formula & case & method & remark & energy of the transition state relative to the neutral passivated site alone and a hole at the valence edge of InAs [eV] \\
\hline
near-interfacial In DB backed by one O and two As in the Al2O3/InAs(001) heterostructure (In-terminated substrate) & 0.7 Å into the InAs from interface 2, the lower cation-terminated (001) face of InAs against Al2O3, total charge +1, reaction: In-H → bare In + H in a nearby bond & DFT-HSE06 & one path at one site in one model; may include a change elsewhere in the stack; not checked against measurements & 0.68 \\